Computed values

compound	space group	functional	result
tetragonal Mg2IrAg	P4/mmm	r2SCAN meta-GGA	imaginary dielectric function ε2 (interband only) at 0.5 eV 39; imaginary dielectric function ε2 (interband only) at 0.75 eV 37; imaginary dielectric function ε2 (interband only) at 1 eV 32; imaginary dielectric function ε2 (interband only) at 1.25 eV 21; imaginary dielectric function ε2 (interband only) at 1.5 eV 19; imaginary dielectric function ε2 (interband only) at 2 eV 17
monoclinic CsTl2TeSe	P21/m	r²SCAN+rVV10	imaginary dielectric function ε2 (interband only) at 3 eV 5.2; imaginary dielectric function ε2 (interband only) at 5 eV 7.7
tetragonal Y3Ru2Tl	P4/mmm	r2SCAN meta-GGA	imaginary dielectric function ε2 (interband only) at 0.5 eV 24; imaginary dielectric function ε2 (interband only) at 0.75 eV 12; imaginary dielectric function ε2 (interband only) at 1 eV 27; imaginary dielectric function ε2 (interband only) at 1.25 eV 25; imaginary dielectric function ε2 (interband only) at 1.5 eV 17; imaginary dielectric function ε2 (interband only) at 2 eV 14
tetragonal WPtAu	P4/nmm	r2SCAN meta-GGA	imaginary dielectric function ε2 (interband only) at 3 eV 16; imaginary dielectric function ε2 (interband only) at 5 eV 9.3
tetragonal AgAu7Ga2	I4/mmm	r2SCAN meta-GGA	imaginary dielectric function ε2 (interband only) at 0.5 eV 86; imaginary dielectric function ε2 (interband only) at 0.75 eV 54; imaginary dielectric function ε2 (interband only) at 1 eV 41; imaginary dielectric function ε2 (interband only) at 1.25 eV 21; imaginary dielectric function ε2 (interband only) at 1.5 eV 11; imaginary dielectric function ε2 (interband only) at 2 eV 4.4
monoclinic Y3Cu4Au2	C2/m	r2SCAN meta-GGA	imaginary dielectric function ε2 (interband only) at 0.5 eV 81; imaginary dielectric function ε2 (interband only) at 0.75 eV 55; imaginary dielectric function ε2 (interband only) at 1 eV 41; imaginary dielectric function ε2 (interband only) at 1.25 eV 25; imaginary dielectric function ε2 (interband only) at 1.5 eV 19; imaginary dielectric function ε2 (interband only) at 2 eV 8.3
tetragonal VMnPd2	P4/mmm	r2SCAN meta-GGA	imaginary dielectric function ε2 (interband only) at 0.5 eV 38; imaginary dielectric function ε2 (interband only) at 0.75 eV 28; imaginary dielectric function ε2 (interband only) at 1 eV 22; imaginary dielectric function ε2 (interband only) at 1.25 eV 22; imaginary dielectric function ε2 (interband only) at 1.5 eV 24; imaginary dielectric function ε2 (interband only) at 2 eV 32
monoclinic Cu2Au3Zn4	C2/m	r2SCAN meta-GGA	imaginary dielectric function ε2 (interband only) at 3 eV 9.0; imaginary dielectric function ε2 (interband only) at 5 eV 5.0
LiVS2	P-3m1	r2SCAN meta-GGA	imaginary dielectric function ε2 (interband only) at 0.5 eV 24; imaginary dielectric function ε2 (interband only) at 0.75 eV 11; imaginary dielectric function ε2 (interband only) at 1 eV 6.3; imaginary dielectric function ε2 (interband only) at 1.25 eV 4.0; imaginary dielectric function ε2 (interband only) at 1.5 eV 3.1; imaginary dielectric function ε2 (interband only) at 2 eV 2.6
rhombohedral BaRh12P6	R-3m	r2SCAN meta-GGA	imaginary dielectric function ε2 (interband only) at 3 eV 13; imaginary dielectric function ε2 (interband only) at 5 eV 8.3
orthorhombic Au7Zn2Al2	Imm2	r2SCAN meta-GGA	imaginary dielectric function ε2 (interband only) at 0.5 eV 145; imaginary dielectric function ε2 (interband only) at 0.75 eV 64; imaginary dielectric function ε2 (interband only) at 1 eV 45; imaginary dielectric function ε2 (interband only) at 1.25 eV 31; imaginary dielectric function ε2 (interband only) at 1.5 eV 24; imaginary dielectric function ε2 (interband only) at 2 eV 16
monoclinic NiGe	C2/m	r2SCAN meta-GGA	imaginary dielectric function ε2 (interband only) at 0.5 eV 65; imaginary dielectric function ε2 (interband only) at 0.75 eV 36; imaginary dielectric function ε2 (interband only) at 1 eV 28; imaginary dielectric function ε2 (interband only) at 1.25 eV 24; imaginary dielectric function ε2 (interband only) at 1.5 eV 21; imaginary dielectric function ε2 (interband only) at 2 eV 18
orthorhombic Mg2Ir2Ge	Immm	r2SCAN meta-GGA	imaginary dielectric function ε2 (interband only) at 3 eV 8.3; imaginary dielectric function ε2 (interband only) at 5 eV 11
monoclinic La2YScS4	P2/m	r2SCAN meta-GGA	imaginary dielectric function ε2 (interband only) at 0.5 eV 54; imaginary dielectric function ε2 (interband only) at 0.75 eV 11; imaginary dielectric function ε2 (interband only) at 1 eV 4.2; imaginary dielectric function ε2 (interband only) at 1.25 eV 2.7; imaginary dielectric function ε2 (interband only) at 1.5 eV 2.1; imaginary dielectric function ε2 (interband only) at 2 eV 1.9
hexagonal Y3Mg3CuAuGa	P-6	r2SCAN meta-GGA	imaginary dielectric function ε2 (interband only) at 0.5 eV 45; imaginary dielectric function ε2 (interband only) at 0.75 eV 49; imaginary dielectric function ε2 (interband only) at 1 eV 38; imaginary dielectric function ε2 (interband only) at 1.25 eV 25; imaginary dielectric function ε2 (interband only) at 1.5 eV 24; imaginary dielectric function ε2 (interband only) at 2 eV 21
orthorhombic Sr3CaMg3	Cmmm	r2SCAN meta-GGA	imaginary dielectric function ε2 (interband only) at 3 eV 4.9; imaginary dielectric function ε2 (interband only) at 5 eV 1.4
Y2Ni3Ga	P63/mmc	r2SCAN meta-GGA	imaginary dielectric function ε2 (interband only) at 0.5 eV 43; imaginary dielectric function ε2 (interband only) at 0.75 eV 41; imaginary dielectric function ε2 (interband only) at 1 eV 38; imaginary dielectric function ε2 (interband only) at 1.25 eV 34; imaginary dielectric function ε2 (interband only) at 1.5 eV 28; imaginary dielectric function ε2 (interband only) at 2 eV 27
monoclinic ZnIn5	C2/m	r2SCAN meta-GGA	imaginary dielectric function ε2 (interband only) at 3 eV 3.8; imaginary dielectric function ε2 (interband only) at 5 eV 0.81
Hf6GaAs2	P-62m	r2SCAN meta-GGA	imaginary dielectric function ε2 (interband only) at 0.5 eV 39; imaginary dielectric function ε2 (interband only) at 0.75 eV 34; imaginary dielectric function ε2 (interband only) at 1 eV 26; imaginary dielectric function ε2 (interband only) at 1.25 eV 26; imaginary dielectric function ε2 (interband only) at 1.5 eV 27; imaginary dielectric function ε2 (interband only) at 2 eV 31
AgTi4S8	F-43m	r2SCAN meta-GGA	imaginary dielectric function ε2 (interband only) at 0.5 eV 7.0; imaginary dielectric function ε2 (interband only) at 0.75 eV 4.8; imaginary dielectric function ε2 (interband only) at 1 eV 5.0; imaginary dielectric function ε2 (interband only) at 1.25 eV 10; imaginary dielectric function ε2 (interband only) at 1.5 eV 9.8; imaginary dielectric function ε2 (interband only) at 2 eV 10
monoclinic ZrNi3P2	C2/m	r2SCAN meta-GGA	imaginary dielectric function ε2 (interband only) at 0.5 eV 62; imaginary dielectric function ε2 (interband only) at 0.75 eV 40; imaginary dielectric function ε2 (interband only) at 1 eV 31; imaginary dielectric function ε2 (interband only) at 1.25 eV 25; imaginary dielectric function ε2 (interband only) at 1.5 eV 19; imaginary dielectric function ε2 (interband only) at 2 eV 19
triclinic KI4	P1	r²SCAN+rVV10	imaginary dielectric function ε2 (interband only) at 3 eV 1.2; imaginary dielectric function ε2 (interband only) at 5 eV 0.05
orthorhombic La4Sn	Imma	r2SCAN meta-GGA	imaginary dielectric function ε2 (interband only) at 0.5 eV 97; imaginary dielectric function ε2 (interband only) at 0.75 eV 74; imaginary dielectric function ε2 (interband only) at 1 eV 51; imaginary dielectric function ε2 (interband only) at 1.25 eV 40; imaginary dielectric function ε2 (interband only) at 1.5 eV 32; imaginary dielectric function ε2 (interband only) at 2 eV 22
tetragonal Zn2GaTe4	I-42m	r²SCAN+rVV10	imaginary dielectric function ε2 (interband only) at 3 eV 3.9; imaginary dielectric function ε2 (interband only) at 5 eV 13